Calculated properties

r²SCAN predicts that tetragonal Ti2CoGa8 (P4/mmm, tetragonal) has a volume of 15 Å³ per atom.

r²SCAN predicts that rhombohedral CaLa3H11 (R3m, rhombohedral) has a volume of 12 Å³ per atom.

vdW-DF-cx gives rhombohedral Li2PdCl6 (R-3, rhombohedral) an energy of formation of -1.2 eV per atom.

r²SCAN gives orthorhombic caustic soda (Pbcm, orthorhombic) a net moment of 0.0 μB per atom.

PBE predicts that the (103) tetragonal BaAg2Sn2 surface (I4/mmm, tetragonal) has a work function of 3.6 eV.

r2SCAN+rVV10 predicts that trigonal Zn2HfS4 (P-3m1, trigonal) has a volume of 21 Å³ per atom.

r²SCAN gives Si: the Si(001) surface with 2 C and 1 O added, structure 813bdd an energy from the start of -1.17 eV.

VASP (PBEsol with hybrid band edges) gives WS2, doped with 10^20.7 cm⁻³ Nb, grown at 1050 °C with anion share 1 (remark: an upper limit) a log10 of the compensating charge per cm³ of 12.

r²SCAN gives the (101) monoclinic K2BeO2 surface (P2_1/c, monoclinic) a surface energy of 0.4 J/m².

r²SCAN predicts that Ag2Si2O5 (Pc) has a static permittivity of 8.

DD-RSH-CAM gives tetragonal sodium tetrahydroaluminate a calculated excess of the least direct gap over the band gap by DD-RSH-CAM of 0.16 eV.

r2SCAN+rVV10 predicts that the (211) vacancy-ordered double perovskite cesium chlorostannate surface has a surface energy of 0.3 J/m².

RPBE predicts that the (110) cubic PaAu2Sn surface (Fm-3m, cubic) has a barrier to splitting gaseous H2 in RPBE of 0.37 eV, a barrier to splitting adsorbed H2 in RPBE of 0.47 eV, a transition-state energy for splitting H2 in RPBE of 0.37 eV, an adsorption energy of whole H2 in RPBE of -0.10 eV and an energy of H2's fragments side by side in RPBE of 0.21 eV.

r²SCAN predicts that cubic ZrTa3C4 (Pm-3m, cubic) has an energy of formation of -0.8 eV per atom.

r2SCAN+rVV10 predicts that monoclinic La2C2Te (P2_1/c, monoclinic) has a density of 5.95 g/cm³, an energy above competing phases of 26 meV/atom, a cohesive energy of 6.26 eV/atom and a states at Fermi level of 0.20 per eV per atom.

r²SCAN gives orthorhombic CaPd6Cd (Pmma, orthorhombic) a density of 9.97 g/cm³, an energy above competing phases of 45 meV/atom, a cohesive energy of 3.86 eV/atom and a states at Fermi level of 0.89 per eV per atom.

r²SCAN predicts that rhombohedral lithium cyanate (R3m, rhombohedral) has a volume of 11 Å³ per atom.

r²SCAN gives AlHF2 (P-1) a density of 2.70 g/cm³, an energy above competing phases of 30 meV/atom and a cohesive energy of 4.49 eV/atom.

r2SCAN+rVV10 predicts that cubic Mg3HgTe4 (P-43m, cubic) has a volume of 33 Å³ per atom.

VASP (PBEsol) gives carbon-doped GaAs grown at 550 °C and anion share 0.42 with a dopant concentration of 10^15.5 cm⁻³ (remark: in holes, at the solubility limit) a log10 of the doping limit per cm³ of 16.40.

r²SCAN gives tetragonal NaLaTiO4 (P4/nmm, tetragonal) a mean surface energy of the equilibrium shape of 0.73 J/m², a share of the equilibrium shape on its main form of face of 49 %, a flatness of the equilibrium shape of 2.01, an elongation of the equilibrium shape of 1, a sphericity of the equilibrium shape of 0.82 and a formation energy of a 5 nm particle of -3.153 eV per atom.

r²SCAN predicts that Tm3Cu4Sn4 (C2/m) (remark: 4f moments left out) has a net moment of 0.0 μB per atom.

r2SCAN+rVV10 gives the (001) orthorhombic AcPt2Pb surface (Pmma, orthorhombic) a surface energy of 0.6 J/m².

HSE06 gives fluorite-type BaBr2 (Fm-3m) a calculated least direct gap of 5.90 eV.

VASP (PBEsol) predicts that ZnTe:As ([As] = 10^17.9 cm⁻³, growth temperature 1000 °C, anion share 0.1) (remark: in holes, at the solubility limit) has a log10 of the doping limit per cm³ of 20.55.

r2SCAN+U, with Eu²⁺ and U = 5 eV predicts that EuSiF (R-3m) (U: 5, valence: 2) has a position of the highest filled 4f level by r2SCAN+U of -1.5 eV and a position of the lowest empty 4f level by r2SCAN+U of 9.0 eV.

Quantum ESPRESSO (PBE, unrelaxed) predicts that PtAl2 (C1) at Al richness 1 has a share of {100} facets of 18.1 % and a mean work function of 4.22 eV.

r2SCAN+rVV10 predicts that cubic BaPt (Pm-3m, cubic) has a density of 10.09 g/cm³, an energy above competing phases of 94 meV/atom, a cohesive energy of 4.93 eV/atom and a states at Fermi level of 0.01 per eV per atom.

VASP (PBEsol with hybrid band edges) predicts that GaAs, doped with 10^17 cm⁻³ Zn, grown at 650 °C with anion share 0.4 and 10^−1 bar of hydrogen, annealed at 550 °C has a log10 of the holes per cm³ of 16.98, an acceptor level of 0.0223 eV and a supersaturation of -0.890 eV.

r2SCAN+rVV10 predicts that Be2InF7 (P21) has a density-of-states mass of the electrons of 0.78 mₑ, an electron mass in the lightest direction of 0.73 mₑ, an electron mass in the heaviest direction of 0.89 mₑ, an electrons' distance to the next band at their edge of 1.43 eV, a density-of-states mass of the holes of 22.38 mₑ and a hole mass in the lightest direction of 18.14 mₑ.

BEEF-vdW gives K2ZrAs2 (P-3m1) an energy of formation of -0.6 eV per atom.

r2SCAN+rVV10 predicts that monoclinic PdZrTe4 (P2/m, monoclinic) has a net moment of 0.0 μB per atom.